Computed values

Hf3N4 (space group C2/m, no. 12); r2SCAN + SOC (remark: The undoped crystal's own electrons and holes change the coefficient by 10 μV/K or more up to 10¹⁸ per cm³ at 900 K, and the second set's often at heavier doping and lower temperature too. Those values hang on the gap, and on giving electrons and holes the same relaxation time. r2SCAN usually makes a gap too narrow. HSE06 gives these bands a gap of 1.88 eV); 900 K intrinsic carrier concentration 6.3e+16 cm^-3
LiP (space group P2_1/c, no. 14); HSE06 + SOC; largest principal value of the undoped σ/τ tensor at 900 K 0.0012 ×10¹⁸ per Ω m s; undoped σ/τ along the second-best conducting axis at 900 K 0.0011 ×10¹⁸ per Ω m s; smallest principal value of intrinsic σ/τ at 900 K 0.00042 ×10¹⁸ per Ω m s
KAlMo2O8 (space group P-3m1, no. 164); r²SCAN; ΔHf -2.44 eV atom⁻¹
RuAsP (space group Pmn2_1, no. 31); r2SCAN + SOC (remark: The undoped crystal's own electrons and holes change the coefficient by 10 μV/K or more up to 10¹⁹ per cm³ at 600 K and up to 10²⁰ at 900 K, and the second set's often at heavier doping and lower temperature too. Those values hang on the gap, and on giving electrons and holes the same relaxation time. r2SCAN usually makes a gap too narrow. HSE06 gives these bands a gap of 0.95 eV); 300 K intrinsic carrier concentration 3.9e+15 cm^-3; 600 K intrinsic carrier concentration 1.2e+18 cm^-3; 900 K intrinsic carrier concentration 1.2e+19 cm^-3
ZrNBr (space group Pmmn, no. 59), at 600 K; r2SCAN+rVV10; lattice contribution to the thermal conductivity 3.6 W/(m·K); isotopically pure κph 3.6 W/(m·K); lattice contribution to the thermal conductivity with 100 nm grains 3.1 W/(m·K); thermal diffusivity due to phonons 2.0 mm²/s; constant-volume heat capacity 1.82 MJ/(m³ K); heat-capacity-weighted relative anharmonic linewidth (% of phonon frequency) 5.3
TiSnO4 (space group I4_1md, no. 109); r²SCAN; maximum e33 over all directions 0.52 C/m²; maximum longitudinal piezoelectric strain coefficient 2.0 pC/N; largest shear piezoelectric strain coefficient 4.7 pC/N; magnitude of the piezoelectric charge constant under hydrostatic pressure 1.2 pC/N; maximum longitudinal piezoelectric voltage coefficient g33* 2.5 mV m/N; max. thickness-mode k² 0.1 %
half-Heusler HfIrSb; r²SCAN (remark: signs depend on the cell's orientation); piezo constant e14 -0.18 C/m²
La5GaSe8 (space group I-4, no. 82), electrons as charge carriers; r2SCAN + SOC; 600 K Seebeck coefficient when doped to 1e+18 carriers per cubic centimeter -571 μV K⁻¹; 600 K Seebeck coefficient when doped to 1e+19 carriers per cubic centimeter -375 μV K⁻¹; 600 K Seebeck coefficient when doped to 1e+20 carriers per cubic centimeter -199 μV K⁻¹; 600 K Seebeck coefficient when doped to 1e+21 carriers per cubic centimeter -111 μV K⁻¹
pyrochlore-type Sc2Si2O7; r²SCAN (remark: has imaginary modes); maximum imaginary frequency in the phonon spectrum (given as negative) -32 cm^-1; max. phonon frequency 938 cm^-1; maximum ωLO(Γ) 881 cm^-1
LaIrO3 (space group Pnma); r2SCAN + SOC (remark: The undoped crystal's own electrons and holes change the coefficient by 10 μV/K or more up to 10¹⁹ per cm³ at 900 K, and the second set's often at heavier doping and lower temperature too. Those values hang on the gap, and on giving electrons and holes the same relaxation time. r2SCAN usually makes a gap too narrow. HSE06 gives these bands a gap of 2.16 eV); 600 K intrinsic carrier concentration 2.1e+16 cm^-3; 900 K intrinsic carrier concentration 1.2e+18 cm^-3
ZnBeTe2 (space group Pmn21), electrons; HSE06 + SOC; 300 K Seebeck coefficient when doped to 1e+18 carriers per cubic centimeter -432 μV K⁻¹; 300 K Seebeck coefficient when doped to 1e+19 carriers per cubic centimeter -240 μV K⁻¹; 300 K Seebeck coefficient when doped to 1e+20 carriers per cubic centimeter -108 μV K⁻¹; 300 K Seebeck coefficient when doped to 1e+21 carriers per cubic centimeter -46 μV K⁻¹
ordered Mg0.5Zn0.5Se (space group Pmn2_1, no. 31), valence-band holes; r2SCAN + SOC; 900 K Seebeck coefficient when doped to 1e+18 carriers per cubic centimeter 698 μV K⁻¹; 900 K Seebeck coefficient when doped to 1e+19 carriers per cubic centimeter 500 μV K⁻¹; 900 K Seebeck coefficient when doped to 1e+20 carriers per cubic centimeter 305 μV K⁻¹; 900 K Seebeck coefficient when doped to 1e+21 carriers per cubic centimeter 136 μV K⁻¹